formula & symmetry & case & functional & computed band gap [eV] & experiment \\
\hline
monoclinic NaFeSn$_2$O$_6$ & C2/c, no. 15 & no spin & DFT-r2SCAN & 0.00 & - \\
hexagonal WS$_2$ & P6$_3$/mmc, no. 194 & - & GW (G₀W₀@PBE) & 1.36 & band gap = 1.4 eV (bulk, indirect) \\
ZB InP & - & - & DFT-HSE06 & 1.46 & band gap = 1.35 eV (cubic (-43m)) \\
orthorhombic CoAu$_2$Ag & Pmm2, no. 25 & +1.5% biaxial strain in the (001) plane & DFT (LDA) & 0.00 & - \\
rhombohedral LaIn$_3$B$_4$O$_{12}$ & R32, no. 155 & - & DFT-HSE06 & 5.02 & - \\
rhombohedral Cs$_4$BiTaCl$_{12}$ & R$\bar{3}$m, no. 166 & -0.5% biaxial strain in the (0001) plane & WC & 1.03 & - \\
cubic MgZnAl$_4$Se$_8$ & F$\bar{4}$3m, no. 216 & - & HSE06@PBE & 2.51 & - \\
trigonal Ca$_2$AsCl & P3m1, no. 156 & +1.5% biaxial strain in the (0001) plane & DFT-PBEsol & 1.75 & - \\